Computed values

Q: What does r2SCAN give for the Ca₂S₆SnZr(010) surface (space group P2₁/c) (14.0 Å thick film)?
A: The valence band maximum below the vacuum level is 6.33 eV.

Q: What does PBEsol give for the BaMgSi(010) surface (space group Pnma) (9.5 Å thick film)?
A: The valence band maximum below the vacuum level is 2.98 eV.